Calculations on Ta on Al's site in wurtzite AlN (P63mc) (charge +1, 1 unpaired electron, no free-carrier scattering, 1e20 defects/cm³, averaged over directions) with HSE06 (partly with r2SCAN force constants) + T-matrix and Boltzmann transport (remark: the same calculation in r2SCAN missed its lab check on dopants that give free carriers; the defect's scattering is probably a little low; leaves out scattering by the defect's spin or reorientation; from a small supercell, whose images affect the defect strongly; the force constants are rough) yield a lattice thermal conductivity at 200 K of 123 W/(m K), a lattice thermal conductivity at 400 K of 85.6 W/(m K) and a lattice thermal conductivity at 600 K of 64.8 W/(m K).
With PBEsol (partly with r2SCAN force constants) + T-matrix and Boltzmann transport, we obtain for the Co interstitial in germanium (Ge) (charge +1, 2 unpaired electrons, no free-carrier scattering, 1e20 defects/cm³) (remark: the same calculation in r2SCAN missed its lab check on dopants that give free carriers; leaves out scattering by the defect's spin or reorientation; the host's gap nearly or wholly closes in this functional; sensitive to a small gap between the defect's levels) a lattice thermal conductivity at 200 K of 48.9 W/(m K), a lattice thermal conductivity at 400 K of 25.8 W/(m K) and a lattice thermal conductivity at 600 K of 17.3 W/(m K).
Calculations on a Cu dopant on a C site in zinc-blende carborundum (charge +2, 1 unpaired electron, no free-carrier scattering, 1e20 defects/cm³) with PBEsol (partly with r2SCAN force constants) + T-matrix and Boltzmann transport (remark: the same calculation in r2SCAN missed its lab check on dopants that give free carriers; the defect's scattering is probably a little low; leaves out scattering by the defect's spin or reorientation; may not be converged in the phonon mesh; rough, as its electronic state depends on the k-points; sensitive to a small gap between the defect's levels) yield a lattice thermal conductivity at 200 K of 166 W/(m K), a lattice thermal conductivity at 400 K of 115 W/(m K) and a lattice thermal conductivity at 600 K of 89.5 W/(m K).
Calculations on an As dopant on an O site in rutile stannic oxide (charge +3, As relaxed off the site, like an interstitial beside a vacancy, no free-carrier scattering, 1e20 defects/cm³, averaged over directions) with HSE06 (partly with r2SCAN force constants) + T-matrix and Boltzmann transport (remark: the same calculation in r2SCAN missed its lab check on dopants that give free carriers; the defect's scattering is probably a little low) yield a lattice thermal conductivity at 200 K of 29.2 W/(m K), a lattice thermal conductivity at 400 K of 18.0 W/(m K) and a lattice thermal conductivity at 600 K of 13.3 W/(m K).
Calculations on a Mg dopant on a Si site in zinc-blende GeSi (F-43m) (ordered model, neutral, 2 unpaired electrons, 1e20 defects/cm³) with HSE06 (partly with r2SCAN force constants) + T-matrix and Boltzmann transport (remark: the same calculation in r2SCAN missed its lab check; leaves out scattering by the defect's spin or reorientation; the change in the bonds probably reaches beyond the atoms calculated; rough, as its electronic state depends on the k-points; the real, disordered material conducts heat much less well) yield a lattice thermal conductivity at 200 K of 58.6 W/(m K), a lattice thermal conductivity at 400 K of 35.1 W/(m K) and a lattice thermal conductivity at 600 K of 26.9 W/(m K).
Calculations on interstitial Ni in zinc-blende AlP (F-43m) (neutral, 1e20 defects/cm³) with HSE06 (partly with r2SCAN force constants) + T-matrix and Boltzmann transport (remark: the same calculation in r2SCAN missed its lab check; rough, as an atom is too loosely held to be harmonic) yield a lattice thermal conductivity at 200 K of 91.2 W/(m K), a lattice thermal conductivity at 400 K of 49.5 W/(m K) and a lattice thermal conductivity at 600 K of 33.7 W/(m K).
Calculations on a Fe dopant on an In site in IGZO (ZnInGaO4) (R3m) (ordered model, charge +1, 4 unpaired electrons, no free-carrier scattering, 1e20 defects/cm³, averaged over directions) with r2SCAN + T-matrix and Boltzmann transport (remark: this method missed its lab check on dopants that give free carriers; the defect's scattering is probably a little low; leaves out scattering by the defect's spin or reorientation; the change in the bonds probably reaches beyond the atoms calculated; the real, disordered material conducts heat much less well) yield a lattice thermal conductivity at 200 K of 31.9 W/(m K), a lattice thermal conductivity at 400 K of 14.6 W/(m K) and a lattice thermal conductivity at 600 K of 9.49 W/(m K).
Calculations on a Mo dopant on a B site in zinc-blende boron monophosphide (F-43m) (neutral, 1 unpaired electron, 1e20 defects/cm³) with HSE06 (partly with r2SCAN force constants) + T-matrix and Boltzmann transport (remark: the same calculation in r2SCAN missed its lab check; leaves out scattering by the defect's spin or reorientation; rough, as its electronic state depends on the k-points; the force constants are rough) yield a lattice thermal conductivity at 200 K of 203 W/(m K), a lattice thermal conductivity at 400 K of 112 W/(m K) and a lattice thermal conductivity at 600 K of 83.9 W/(m K).
Calculations on a Sb dopant on a Zn site in zinc(II) oxide (ZnO) (charge +2, 1 unpaired electron, no free-carrier scattering, 1e20 defects/cm³, averaged over directions) with HSE06 (partly with r2SCAN force constants) + T-matrix and Boltzmann transport (remark: the same calculation in r2SCAN missed its lab check on dopants that give free carriers; the defect's scattering is probably a little low; leaves out scattering by the defect's spin or reorientation) yield a lattice thermal conductivity at 200 K of 25.6 W/(m K), a lattice thermal conductivity at 400 K of 16.6 W/(m K) and a lattice thermal conductivity at 600 K of 12.1 W/(m K).
With PBEsol (partly with r2SCAN force constants) + T-matrix and Boltzmann transport, we obtain for interstitial Cl in zinc-blende GaAs (F-43m) (charge +1, no free-carrier scattering, 1e20 defects/cm³) (remark: the same calculation in r2SCAN missed its lab check on dopants that give free carriers; the defect's scattering is probably a little low; from a small supercell, whose images affect the defect strongly; rough, as an atom is too loosely held to be harmonic) a lattice thermal conductivity at 200 K of 26.8 W/(m K), a lattice thermal conductivity at 400 K of 15.3 W/(m K) and a lattice thermal conductivity at 600 K of 10.8 W/(m K).
With r2SCAN + T-matrix and Boltzmann transport, we obtain for Ba on a lattice site in cubic diamond (carbon) (charge +2, 2 unpaired electrons, no free-carrier scattering, 1e20 defects/cm³) (remark: this method missed its lab check on dopants that give free carriers; leaves out scattering by the defect's spin or reorientation) a lattice thermal conductivity at 200 K of 476 W/(m K), a lattice thermal conductivity at 400 K of 373 W/(m K) and a lattice thermal conductivity at 600 K of 344 W/(m K).
Calculations on a Rh dopant on a Ga site in beta-gallia (C2/m) (octahedral Ga site, neutral, 1e20 defects/cm³, averaged over directions) with r2SCAN + T-matrix and Boltzmann transport (remark: this method missed its lab check) yield a lattice thermal conductivity at 200 K of 30.0 W/(m K), a lattice thermal conductivity at 400 K of 13.1 W/(m K) and a lattice thermal conductivity at 600 K of 8.44 W/(m K).
With r2SCAN + T-matrix and Boltzmann transport, we obtain for a C dopant on an O site in rutile germanium oxide (P4_2/mnm) (charge -1, 1 unpaired electron, no free-carrier scattering, 1e20 defects/cm³, averaged over directions) (remark: this method missed its lab check on dopants that give free carriers; the defect's scattering is probably a little low; leaves out scattering by the defect's spin or reorientation) a lattice thermal conductivity at 200 K of 82.9 W/(m K), a lattice thermal conductivity at 400 K of 34.7 W/(m K) and a lattice thermal conductivity at 600 K of 22.0 W/(m K).